reaction AlH2(iPr-amd)* → AlH(iPr-amd)* + H* on Co(0001), iPr-amd: N,N'-diisopropylacetamidinate | RPBE//rev-vdW-DF2 (remark: the top lies below the separated reactants or products) | activation barrier relative to the adsorbed reactant -0.01 eV | Ea,app (from the gas-phase reactant) -0.10 eV
*Al(N(CH3)2)2Cl → *Al(N(CH3)2)2 + *Cl on γ-TiAl(110) (Al-terminated) | optB88-vdW//rev-vdW-DF2 (remark: the same calculation in rev-vdW-DF2 missed its lab check) | activation barrier relative to the adsorbed reactant 0.43 eV | Ea,app (from the gas-phase reactant) -2.45 eV
SiHCl2* dissociation to SiHCl* + Cl* at the (0001) surface of ruthenium | r2SCAN+rVV10//rev-vdW-DF2 (remark: the same calculation in rev-vdW-DF2 missed its lab check; the barrier may be far too high, as the path may not begin at the reactant's lowest pose) | activation barrier relative to the adsorbed reactant 0.61 eV
the reaction CH3I* → CH3* + I* on Mo(111) | RPBE//rev-vdW-DF2 | activation barrier relative to the adsorbed reactant 0.21 eV | Ea,app (from the gas-phase reactant) -0.23 eV
NH* dissociation to H* and N* on the Al-terminated Al3Ta(110) surface | optB88-vdW//rev-vdW-DF2 (remark: the same calculation in rev-vdW-DF2 missed its lab check) | activation barrier relative to the adsorbed reactant 1.71 eV
reaction TiCpCl* → Ti(Cp)* + Cl* on Si-terminated C54-TiSi2(111) | optB88-vdW//rev-vdW-DF2 (remark: the same calculation in rev-vdW-DF2 missed its lab check) | activation barrier relative to the adsorbed reactant 0.25 eV
conversion of *cyclo[C(CH2CH3)(O)CHCHCHCH] to *EtCp and *O on the (111) facet of Rh | r2SCAN+rVV10//rev-vdW-DF2 (remark: the same calculation in rev-vdW-DF2 missed its lab check; the slab's lower magnetic state isn't used) | activation barrier relative to the adsorbed reactant 0.38 eV
reaction Al(iPr-amd)I2* → Al(iPr-amd)I* + I* on Al-terminated θ-CuAl2(001), iPr-amd: N,N'-diisopropylacetamidinate | optB88-vdW//rev-vdW-DF2 (remark: the same calculation in rev-vdW-DF2 missed its lab check) | activation barrier relative to the adsorbed reactant 0.08 eV | Ea,app (from the gas-phase reactant) -1.38 eV
MoO(HCl)N* → MoON* + HCl* on the Mo/N-terminated β-Mo2N(001) surface | optB88-vdW//rev-vdW-DF2 (remark: the same calculation in rev-vdW-DF2 missed its lab check) | activation barrier relative to the adsorbed reactant 0.52 eV
cyclo[CCH2CH2CHCHCH2CH2CH]* + * → cyclo[CCH2CH2CHCCH2CH2CH]* + H* over Ir(111) | optB88-vdW//rev-vdW-DF2 (remark: the same calculation in rev-vdW-DF2 missed its lab check) | activation barrier relative to the adsorbed reactant 0.25 eV
the reaction cyclo[CH(SiH)CHCHCHCH]* → (Cp)* + SiH* on Si-terminated NiSi2(111) | r2SCAN+rVV10//rev-vdW-DF2 (remark: the same calculation in rev-vdW-DF2 missed its lab check) | activation barrier relative to the adsorbed reactant 0.54 eV
the reaction SiCH3* → CH3* + Si* on Co/Si-terminated CoSi(100) precovered with 7.7 O per nm², 1.17 nm² cell | r2SCAN+rVV10//rev-vdW-DF2 (remark: the same calculation in rev-vdW-DF2 missed its lab check on clean surfaces' barriers; the surface itself rearranges; the energy of spin polarization is rev-vdW-DF2's; the layer rearranges into a lower form than its reference; the layer has a lower arrangement that the search missed; counts from the reactant's rearranged layer; the slab's lower magnetic state isn't used) | activation barrier relative to the adsorbed reactant 1.62 eV | reverse barrier referenced to the products adsorbed separately 1.57 eV
C2H4* dissociation to CH2CH* + H* at the (111) surface of copper | optB88-vdW//rev-vdW-DF2 (remark: the same calculation in rev-vdW-DF2 missed its lab check) | activation barrier relative to the adsorbed reactant 1.51 eV | Ea,app (from the gas-phase reactant) 1.08 eV
decomposition CH3N* → CH2N* + H* over MnP-structured RhSi (011), Si termination, axes b < a < c | RPBE//rev-vdW-DF2 | activation barrier relative to the adsorbed reactant 0.47 eV
the reaction CH3N(C)CH2CH2N(CH3)CH3* → CH3N(C)CH2CH2N(CH2)CH3* + H* on Al/Ni-terminated NiAl(110) | RPBE//rev-vdW-DF2 | activation barrier relative to the adsorbed reactant 1.69 eV
cleavage of the Hf–N(CH3)2 bond in adsorbed Hf(N(CH3)2)(NH3), yielding Hf(NH3)* + N(CH3)2*, on Hf/N-terminated HfN(100) | rev-vdW-DF2 (remark: this method missed its lab check; the program warned about an electronic state) | activation barrier relative to the adsorbed reactant 1.34 eV
breakdown of Ti(CH2)Cl3 already adsorbed on N/Ti-terminated TiN(100) into TiCl3* and CH2* | r2SCAN+rVV10//rev-vdW-DF2 (remark: the same calculation in rev-vdW-DF2 missed its lab check; an earlier saddle may be higher) | activation barrier relative to the adsorbed reactant 2.24 eV
formation of Ti* and cyclo[CCHCHCHCH]* from Ti(cyclo[CCHCHCHCH])* on the Al3Ti(110) surface terminated by Al atoms | RPBE//rev-vdW-DF2 | activation barrier relative to the adsorbed reactant 1.95 eV
the reaction CH3NCH* → CH3N* + CH* on Al/Sc-terminated Al3Sc(111) | optB88-vdW//rev-vdW-DF2 (remark: the same calculation in rev-vdW-DF2 missed its lab check) | activation barrier relative to the adsorbed reactant 0.73 eV
surface reaction TaNF4(ads) → TaF4(ads) + N(ads) on ε-TaN(10-11) with N termination | RPBE//rev-vdW-DF2 (remark: the saddle has no imaginary mode on a rigid slab; the barrier may be too low, as DFT didn't follow the whole path) | activation barrier relative to the adsorbed reactant 1.45 eV
the reaction SiBrI3* → SiBrI2* + I* on Si-terminated TaSi2(10-12) | rev-vdW-DF2 (remark: this method missed its lab check) | activation barrier relative to the adsorbed reactant 0.16 eV | Ea,app (from the gas-phase reactant) -0.61 eV
MoO(OH)Cl2(a) → MoO2Cl2(a) + H(a) on the Si-terminated (112) face of the tetragonal polymorph of MoSi2 | rev-vdW-DF2 (remark: this method missed its lab check) | activation barrier relative to the adsorbed reactant 1.30 eV
reaction Al(CH3CH(CH2)CH3)(Me-amd)* → Al(Me-amd)* + CH3CH(CH2)CH3* on Al-terminated RuAl(100), Me-amd: N,N'-dimethylacetamidinate | r2SCAN+rVV10//rev-vdW-DF2 (remark: the same calculation in rev-vdW-DF2 missed its lab check; the barrier may be far too high, as the path may not begin at the reactant's lowest pose) | activation barrier relative to the adsorbed reactant 1.14 eV
CH3NH2* dissociation to CH2NH2* + H* at the (111) surface of nickel | RPBE//rev-vdW-DF2 | activation barrier relative to the adsorbed reactant 1.16 eV | Ea,app (from the gas-phase reactant) 0.70 eV